DFT results

[r²SCAN+rVV10] clean Ir(111) surface, reaction [C5H14NSi]* + MoO2Cl2 → Cl* + [C5H14NSi]MoO2Cl* at a full inhibitor layer of (dimethylamino)trimethylsilane (bound by SiMe3(NMe2) → SiC5H14N* + ½ H2; 1.9 per nm²), simulation cell cross-section 1.59 nm² (remark: an unconfirmed saddle): Bader atomic charge of the Ir atom taking part in the reaction, at the transition state = -0.04 e, Bader atomic charge of the N atom taking part in the reaction, at the transition state = -1.43 e, Bader atomic charge of the Mo atom taking part in the reaction, at the transition state = 2.32 e, Bader atomic charge of the Cl atom taking part in the reaction, at the transition state = -0.53 e